Simulation summary

Calculations on a neutral Ag vacancy (site 1 of 2) in MgAg6Al (space group P4/mmm) (32-atom cell, from the pure elements) with PET-OMat-S (machine-learned potential) yield a formation energy E_f of 0.8 eV. With r2SCAN+rVV10, we obtain for a (100) slab of tetragonal lead ferrotantalate (Pb₂FeTaO₆) (space group I4/m) (5.6 Å film) (remark: not the ground state) an EA of 2.9 eV.